Simulation summary

| Formula | Symmetry | Theory | Remark | Enthalpy of mixing ΔH_mix from the R-3m end members Bi2SSe2 and Sb2SSe2 [meV atom⁻¹] |
|---|---|---|---|---|
| monoclinic BiSbSSe2 | P2/m, No. 10 | HISS | doubtful: it includes the strain energy of another functional's geometry | -0.256 |